Simulation summary

Crystal	Symmetry	System	Functional	Remark	Energy of the true interstitial relative to the lowest-energy configuration, in which it occupies a host site [eV]
palladium silicide (Pd₂Si)	P6̄2m	interstitial Pt diffusion	RPBE on r2SCAN geometries	not checked against measurements	0.07
vanadium mononitride (VN)	P6̄m2	interstitial Ti diffusion	PBEsol on r2SCAN geometries	not checked against measurements	1.24